{"formula": "solid W(C₅H4CMe3)2Cl₂", "case": "molecular crystal, space group P21, hypothetical packing copied from the Mo analogue", "xc": "r2SCAN+rVV10//rev-vdW-DF2", "remark": "the same calculation in rev-vdW-DF2 missed its lab check on differences between like compounds; melting and decomposition are ignored", "log10 of the vapor pressure in Pa (25 °C)": -9.1, "log10 of the vapor pressure in Pa (200 °C)": 0.3, "log10 of the vapor pressure in Pa (250 °C)": 1.8, "log10 of the vapor pressure in Pa (300 °C)": 3.0, "sublimation temperature at a vapor pressure of 1 Torr [K]": 535}
{"formula": "solid Zr2(C6H15NSi)2(NMe2)4 (C6H15NSi has SMILES CC(C)(C)[Si](C)(C)[N-2])", "case": "molecular crystal, space group P21/c, 2 formula units per primitive cell", "xc": "rev-vdW-DF2", "remark": "this method missed its lab check on differences between like compounds; melting and decomposition are ignored; this method overstates metal-organics' vapor pressures, on average over tenfold; this functional's sublimation energies depend on the pseudopotentials", "log10 of the vapor pressure in Pa (125 °C)": 0.3, "log10 of the vapor pressure in Pa (175 °C)": 2.5, "log10 of the vapor pressure in Pa (225 °C)": 4.2}
{"formula": "solid Zr2(acac)2(OiPr)6", "case": "molecular crystal, space group P-1, 1 formula unit per primitive cell", "xc": "r2SCAN-D4//rev-vdW-DF2", "remark": "the same calculation in rev-vdW-DF2 missed its lab check on differences between like compounds; melting and decomposition are ignored; this method overstates metal-organics' vapor pressures, on average over tenfold; the volume may be wrong, to judge by measurements", "log10 of the vapor pressure in Pa (25 °C)": -2.3, "log10 of the vapor pressure in Pa (100 °C)": 2.7}
{"formula": "solid C15H39N4SbSi3 (SMILES C[Si](C)(C)[N]1CCN2CC[N]([Si](C)(C)C)[Sb]1[N]([Si](C)(C)C)CC2)", "case": "crystal of discrete molecules packed in R3̄, 2 f.u. in the primitive cell", "xc": "r2SCAN+rVV10//rev-vdW-DF2", "remark": "the same calculation in rev-vdW-DF2 missed its lab check on differences between like compounds; melting and decomposition are ignored", "log10 of the vapor pressure in Pa (25 °C)": -5.2, "log10 of the vapor pressure in Pa (100 °C)": -0.5, "log10 of the vapor pressure in Pa (150 °C)": 1.7, "log10 of the vapor pressure in Pa (200 °C)": 3.4, "sublimation temperature at a vapor pressure of 1 Torr [K]": 435}